CH2CHCHCH2* dissociation to CH2CHCCH2* + H* at the (211) surface of iridium; harmonic transition-state theory on r2SCAN+rVV10//rev-vdW-DF2 (remark: the same calculation in rev-vdW-DF2 missed its lab check on barriers); log10 k_fwd (s⁻¹) at 200 °C 5.4; log10 k_fwd (s⁻¹) at 300 °C 6.7; log10 k_fwd (s⁻¹) at 400 °C 7.6; lg(k_rev/s⁻¹) at 300 °C, site-normalised, unit coverages 7.1; log10 of the reactive uptake coefficient per gas-surface collision at T = 300 °C 0.0
Si(100)-(2×1), with one F on each dimer atom, etch step (*Ge)(*Si)SiF2 + HF(g) → (*Si)SiF3 + *GeH (HF breaking the Si-Ge back bond; once the site has reacted with 1 F2; Ge in place of one of the site's Si neighbours), 1.18 nm² cell; r2SCAN+rVV10; new Si–F bond length in the product 1.59 Å; new Ge–H bond length in the product 1.53 Å
the aqueous oxidation of the Si-Ge bond of Si(GeH3)2F-GeH3 (a cluster model of SiGe) by peracetic acid, 3 further explicit waters, etchant at 1 mol/L, multistep oxidation; LC-ωPBE-D3(BJ)/SMD//B3LYP-D4 (remark: this method missed its lab check; the change with temperature is unreliable; ωB97M-V's barriers for Ge and SiGe are far above those from measured etch rates); log10 of the per-bond transition state theory rate in s⁻¹ at 80 °C in 1 M etchant -3.4
single Co adatom on bare α-quartz SiO2(0001), closed by siloxane bridges; transition-state theory on r2SCAN+rVV10 (remark: this method missed its lab check on barriers; a lower route may have been missed; only a scale, as the barrier is under 3 kT); jump rate per path along the easiest diffusion direction at 250 °C 1.6e+11 s⁻¹; jump rate per path along the easiest diffusion direction at 400 °C 3.1e+11 s⁻¹
titanium monoarsenide in #194, at the r2SCAN equilibrium geometry; HSE06 + Boltzmann transport with a constant mean free path (remark: the same calculation in r2SCAN missed its lab check); Hall carrier concentration nH at 295 K (from the magnitude of the mean RH) 2.28 ×10²² cm⁻³; 295 K Hall mobility per nm of MFP 1.07 cm2/V·s
non-crystalline HfO2 with 6.7 surface OH groups per square nanometer, bis(ethylcyclopentadienyl)ruthenium adsorbed on a full inhibitor layer of ethanol (bound by EtOH + OH* → C2H5O* + H2O; 5.9 per nm²), simulation cell cross-section 1.19 nm²; ωB97M-V//r2SCAN+rVV10 (remark: not checked against measurements; one patch of a glass that a learned potential made); molecular adsorption energy (negative if bound) -0.92 eV
amorphous InGaZnO4 with a low mass density of 5.24 g cm⁻³, In atom (bonded to 5 O; 3.74 Å from the defect) at an O vacancy (charge +2; the missing O was bonded to 2 Ga and 1 Zn; nearest metals Zn at 2.8 Å, Ga at 3.0 Å, Ga at 3.1 Å, Ga at 3.1 Å and Zn at 3.1 Å); LAK on r2SCAN geometries (remark: such values missed their lab check, which had only other elements; a learned potential made the glass; includes a lasting rearrangement of the glass); indium-115 quadrupolar coupling C_Q -328 MHz
substrate-free Hf0.5Zr0.5O2 film 6 cation layers thick, cut parallel to the (010) plane of the monoclinic P21/c crystal, alternating Hf/Zr layers, NH substituted for O at 2 site(s) per 27 Å² cell on each side; r2SCAN+rVV10 (remark: not checked against measurements); interlayer relaxation between cation layers 1 and 2 relative to the bulk (numbered from the surface, averaged over both faces) -12.6 %; interlayer relaxation between cation layers 2 and 3 relative to the bulk (numbered from the surface, averaged over both faces) 1.5 %; interlayer relaxation between cation layers 3 and 4 relative to the bulk (numbered from the surface, averaged over both faces) -0.6 %
the aqueous cleavage of the B-F bond of [BF3-F]⁻ by OH⁻, 3 further explicit waters, etchant at 1 mol/L, direct path with no adduct; ωB97M-V/C-PCM//B3LYP-D4 (remark: this method missed its lab check; continuum solvation is poor at so high a charge); ΔG(separated reactants → reactant complex) at 25 °C 39.4 kJ mol⁻¹; activation free energy with respect to the isolated reactants at 25 °C (B–F scission with B–O formation and H transfer) 198.0 kJ mol⁻¹; ΔGPC relative to isolated reactants (T = 25 °C) -1.1 kJ mol⁻¹
displacement of 2 H2O from [Zr(OH)2(H2O)6]²⁺(aq) by C2H5NO2(aq) to form [Zr(C2H5NO2)(OH)2(H2O)4]²⁺(aq), ligand, in any protonation state: glycinate; ωB97M-V/SMD//B3LYP-D4 with 12 explicit outer waters (remark: not checked against measurements, and ωB97M-V/SMD's mean absolute error on binding constants is 1.8 log units); base-10 logarithm of the equilibrium constant at 25 °C 0.6; ΔG°_rxn(25 °C) -3.5 kJ mol⁻¹
surface reaction CCHCHCHC(ads) + O(ads) → CCHCCHC(ads) + OH(ads) on Ni(111); RPBE//rev-vdW-DF2 (remark: not checked against measurements); ΔE of reaction with adsorbates at infinite separation 1.29 eV
4H-SiC in P63mc, B on C's site next to Cl on C's site, 4H polytype, charge +2, Cs symmetry, atom: the defect's B, with 4 Si as neighbours; r2SCAN meta-GGA; largest eigenvalue of the on-site force-constant matrix (all other atoms held fixed) 32.1 eV/Å²; on-site IFC (intermediate axis, other atoms fixed) 27.4 eV/Å²; smallest eigenvalue of the on-site force-constant matrix with all other atoms held fixed 21.5 eV/Å²
HfN in Fm-3m, randomly placed O atoms on N sites, 2.9 per 100 lattice sites, or 6% of the N sites; r2SCAN on PBEsol geometries; g(EF), electronic density of states per atom at the Fermi level 0.28 states/(eV atom)
single gas-phase pair of neutral Li and Al atoms, lowest state found, impact parameter b = 0, vs. Ecm; scalar-relativistic r2SCAN (remark: not checked against measurements); distance of closest approach at 1000 eV 0.1969 Å; distance of closest approach at 3000 eV 0.1028 Å
the aqueous equilibrium [Pt(H2O)4]²⁺ + C2H4NO2⁻ ⇌ [Pt(C2H4NO2)(H2O)2]⁺ + 2 H2O, ligand, in any protonation state: glycinate; r2SCAN-D4/SMD//B3LYP-D4 with no outer waters (remark: the same calculation in ωB97M-V/SMD missed its lab check; the method's mean absolute error on like measurements is 8.8 log units); log10 of the complex formation constant at 25 °C 32.7
gas-phase dissociative electron attachment e⁻ + Cu(nacnac)(NH3) → Cu(NH3)⁻ + nacnac, nacnac: N,N'-dimethyl-2,4-pentanediiminato; r2SCAN-D4//ωB97X-D3(BJ) (remark: not checked against measurements); reaction threshold energy from thermochemistry at 0 K 3.44 eV
non-crystalline In2O3, O atom (bonded to 4 In; 3.28 Å from the defect) at interstitial H (charge -1; as a hydroxyl; nearest metals In at 2.5 Å, In at 2.5 Å, In at 2.6 Å, In at 2.8 Å and In at 2.8 Å); HSE06 on r2SCAN geometries (remark: such values missed their lab check; a learned potential made the glass; it may ionize in a larger cell; metals trap two of the electrons, and in HSE06 such forms are almost never as stable as charge +1; includes a lasting rearrangement of the glass); C_Q(¹⁷O) -2.25 MHz
beta-PdBi2, at the r2SCAN equilibrium geometry; r2SCAN with spin–orbit coupling (remark: without dispersion, so weakly bound layers or chains may lie too far apart; the lattice has imaginary phonons at 295 K in one or more functionals); G/A (ballistic) across (001) 0.388 ×10¹⁵ S/m²; G/A (ballistic) across (100) 0.479 ×10¹⁵ S/m²; G/A (ballistic) across (110) 0.517 ×10¹⁵ S/m²; G/A (ballistic) across (101) 0.483 ×10¹⁵ S/m²; G/A (ballistic) across (111) 0.517 ×10¹⁵ S/m²
vacancy-compensated Ba-doped Pca2₁ Hf0.75Zr0.25O2, Ba on 3.12% of cation sites and vacancies on 1.56% of O sites, unstressed, one Hf23Zr8BaO63 special quasi-random structure, single-domain, long axis labelled 1, positive 3 along the polarization relative to the fluorite parent phase; HSE06 hybrid DFT (remark: not checked against measurements); elastic modulus C44 93 GPa; elastic modulus C55 82 GPa; elastic modulus C66 118 GPa
aqueous-phase [Cu(C3H5O3)(H2O)4]+, octahedral, doublet, ligand bound by 1 alcohol OH and 1 carboxyl O, protonated at coordinated alcohol O; ligand, in any protonation state: L-lactate; ωB97M-V/SMD//B3LYP-D4 with no outer waters; net atomic charge of copper from intrinsic atomic orbitals 1.45 e; intrinsic atomic orbital charge on the L-lactate ligand -0.72 e; average H2O ligand charge (IAO) 0.07 e; net atomic charge of the most positive H from IAO population analysis 0.440 e; integrated spin density on Cu 0.79
gaseous Sn(NH2)4, name: tetraamidotin; binary-encounter-Bethe (BEB) theory on Hartree-Fock orbitals with an ωB97M-V threshold (remark: not checked against measurements); maximum total electron-impact ionization cross section 13.9 Å²; position of the maximum in the electron ionisation cross-section 75 eV
clean (110) surface of tungsten, reaction Ru(acac)2(CO)2 → C12H13O6Ru* + H* (by C-H scission; Ru(acac)2(CO)2 = bis(acetylacetonato)dicarbonylruthenium), at a gas pressure of 10 Pa, in a 1.48 nm² simulation cell; transition-state theory on r2SCAN+rVV10 (remark: this method missed its lab check on sticking probabilities; a lower path may exist; crowded by its periodic images; the adsorbed molecule has a nearly broken bond); Arrhenius activation energy of the surface reaction starting from the adsorbed state at 250 °C 1.59 eV; log10 of the prefactor of the reaction from the adsorbed state in s⁻¹ at 250 °C 13.5; log10 of the rate constant from the adsorbed state in s⁻¹ at 250 °C -1.9
a-In-Ga-O (cation ratio In:Ga = 3:1), Ga atom (bonded to 5 O at 1.85 to 2.09 Å), defect-free quenched configuration #3; HSE06 on r2SCAN geometries (remark: such values missed their lab check; a learned potential made the glass); C_Q(⁷¹Ga) -28.7 MHz
gaseous CuCl(vtms), name: chloro(vinyltrimethylsilane)copper; r2SCAN-D4//ωB97X-D3(BJ) (remark: not checked against measurements; the double hybrid and the other functionals disagree); vertical ionisation energy (VIE) 8.88 eV; adiabatic ionization energy (rearranged cation) 8.54 eV
reaction RuF5(g) + 7 [Al(CH3)2Cl]2(g) → RuAl2(s) + 5 Al(CH3)2F(g) + 7 Al(CH3)Cl2(g) + 11 CH3(g); ωB97M(2) with measured sublimation enthalpies and rev-vdW-DF2's formation energy of the solid (remark: the same calculation in ωB97M-V missed its lab check); enthalpy of reaction at 298 K 14.95 eV
wurtzite Al0.75Sc0.25N in which Be replaces 4.17% of the cations and O replaces 4.17% of the anions, σ = 0, monodomain, single SQS configuration, Al34Sc12Be2N46O2; DFT (PBEsol) (remark: not checked against measurements); elastic modulus C11 299 GPa; elastic modulus C12 139 GPa; elastic modulus C13 124 GPa; elastic modulus C33 216 GPa; elastic modulus C44 98 GPa
bond-breaking step HCOOH* → COOH* + hydrogen adatom on rhodium (111) with a preadsorbed CH2CHCH2 density of 3.0 nm⁻², cell cross-section 1.01 nm^2; harmonic transition-state theory on RPBE//rev-vdW-DF2 (remark: the reactant is unbound in this method, so this means little); log10 k_fwd (s⁻¹) at 200 °C 8.6; log10 k_fwd (s⁻¹) at 300 °C 9.4; log10 k_fwd (s⁻¹) at 400 °C 9.9
free-standing TiO2 in the rutile structure (P42/mnm, (110) slab, thickness = 8 cation layers), nothing adsorbed on either face; r2SCAN on r2SCAN+rVV10 geometries (remark: not checked against measurements; these methods wrongly put other TiO2 phases below rutile); ΔE vs. bulk rutile (P42/mnm) 95.6 meV per cation
an intermediate of the gas-phase ligand exchange ZrCl4 + Al(C2H5)3 → Zr(C2H5)Cl3 + Al(C2H5)2Cl, singlet, with both the old and the new bonds; ωB97M-V//ωB97X-D3(BJ) (remark: not checked against measurements); ΔH_298 with respect to the isolated reactants -87.2 kJ mol⁻¹
dihafnium silicide in #140, V_Si defect; r2SCAN meta-GGA (remark: not checked against measurements; a lower path may exist); in-plane migration volume ΔVm (basal plane) 19.9 Å^3; effective attempt frequency from the Vineyard formula, within the basal plane 39 THz; absolute value of the imaginary vibrational frequency at the transition state for diffusion within the basal plane 1.6 THz
GaF3(01-12) with one added GaF3 unit, reaction Ga* + 3 F* → GaF3(g) at the added Ga atom (originally bonded to 6 F), 2.01 nm^2 surface supercell; ωB97M-V//r2SCAN+rVV10 (remark: not checked against measurements); energy required for desorption of the etch product 2.80 eV
MoSSe on MoSe2 (bilayer, AbA CbC, Se-Mo-S bottom to top), stacking written from the bottom layer up, anion sites capitalized, lattice mismatch fully accommodated by strain; r2SCAN+rVV10 (remark: not checked against measurements); vacuum-aligned VBM at Γ (upper-side vacuum) -6.056 eV; proportion of the valence-band-edge state localised in layer 1 from the bottom 19 %; proportion of the valence-band-edge state localised in layer 2 from the bottom 81 %; CBM at K vs. vacuum (top surface) -4.725 eV; layer 1 contribution to the CBM (layers counted from the bottom) 0.00 %; layer 2 contribution to the CBM (layers counted from the bottom) 100 %